Computed values

| Compound | Symmetry | Functional | Result |
|---|---|---|---|
| Al3As2Sb | P3m1 | PET-OMat-S+D3(BJ) (machine-learned potential) | volume per atom 24.8 Å³/atom |
| BaAuNiGa | R3m | MACE-MPA-0 (machine-learned potential) | lowest optical-branch frequency at the BZ center (negative for an imaginary mode) 39.85 cm^-1 |
| trigonal Ba$_{2}$SrAl$_{2}$MoO$_{9}$ | P$\bar{3}$m1 | PBEsol | hole effective mass (harmonic mean over directions) 1.108 m0; VRH shear modulus G 86.51 GPa; Young's modulus (Voigt–Reuss–Hill average) 219.9 GPa; elastic constant C$_{11}$ 308.0 GPa; elastic constant C$_{12}$ 103.1 GPa; elastic constant C$_{13}$ 73.79 GPa |
| monoclinic LaGaSe$_{2}$ | P2$_{1}$ | AM05 | theoretical E$_{g}$^dir 0.654 eV |
| Hf2SnGeO8 | I-4m2 | QSGW | theoretical bandgap energy 6.24 eV |
| tetragonal ZnPd$_{3}$ | I4/mmm | r2SCAN | lowest optical-branch frequency at the BZ center (negative for an imaginary mode) 124.5 cm^-1 |
| tetragonal AgLaF$_{4}$ | P4/mmm | rMS-RPBEl | volume per atom 16.9 Å³/atom |
| orthorhombic Ta$_{3}$W$_{4}$Ti | Pmm2 | HSEsol | D(E) averaged from about 0.2 eV below to about 0.2 eV above E$_{F}$ 0.707 states/eV per atom |